{"formula": "Pb4S2Te3Zn", "sg": "R3m, no. 160", "xc": "DFT-LDA", "mean atomic volume [Å³ per atom]": 34.5}
{"formula": "Hf3C", "sg": "Immm", "xc": "r2SCAN meta-GGA", "mean atomic volume [Å³ per atom]": 18.3}
{"formula": "Al2As4BGa", "sg": "P3m1, no. 156", "xc": "PET-OMAD-S (machine-learned potential)", "mean atomic volume [Å³ per atom]": 20.5}
{"formula": "Ni5PtSn2", "sg": "I4/mmm, no. 139", "xc": "r2SCAN meta-GGA", "mean atomic volume [Å³ per atom]": 13.3}
{"formula": "AgCuGa4", "sg": "P4/mmm, no. 123", "xc": "PET-OMAD-S (machine-learned potential)", "mean atomic volume [Å³ per atom]": 17.3}
{"formula": "GaInS3", "sg": "Cmc2_1, no. 36", "xc": "SCAN+rVV10", "mean atomic volume [Å³ per atom]": 22.2}
{"formula": "Fe2Mn2NiPd", "sg": "P2/m, no. 10", "xc": "HSE06 hybrid DFT", "mean atomic volume [Å³ per atom]": 14.1}
{"formula": "Ga2SiS", "sg": "I-42d", "xc": "PET-OMAD-S+D3(BJ) (machine-learned potential)", "mean atomic volume [Å³ per atom]": 20.7}